AM05 run on monoclinic intermetallic NbAl (Cm, monoclinic) finished: N(E) within ~0.2 eV of EF = 0.602 states/eV per atom
r²SCAN run on tetragonal Ga2SSe2 (I41md, tetragonal) finished: mh* (harmonic average over directions) = 0.450 m_0
vdW-DF2 run on tetragonal Zr2CN (P4mm, tetragonal) finished: average volume per atom = 13.3 Å³ per atom
RPA@r2SCAN run on WCo2 (Cmcm) finished: formation energy from the elements = 0.14 eV per atom
CHGNet 0.3.0 (machine-learned potential) run on Ruddlesden-Popper Ba2SnO4 (I4/mmm), +4.5% shear strain between [001] and [100] finished: minimum optical phonon frequency ω_min at the Γ point (imaginary modes negative) = 77.43 1/cm
r²SCAN run on NiAs-type SnCu (P63/mmc), +4.5% shear strain between [0001] and [11-20] finished: average distance from each atom to its closest neighbor = 2.582 Å, min. Sn–1NN distance = 2.657 Å, longest Sn–X distance (X = first-shell neighbor) = 2.743 Å
PET-OMAD-S (machine-learned potential) run on La3Ag2Al (P-3m1) (remark: without LO-TO splitting) finished: highest Γ-point phonon frequency = 199 1/cm
PBEsol run on rhombohedral magnesium yttrium hafnium oxide (MgY2HfO6) (R3, rhombohedral) (remark: doubtful: two programs disagree under PBEsol) finished: mh* (harmonic average over directions) = 1.454 m_0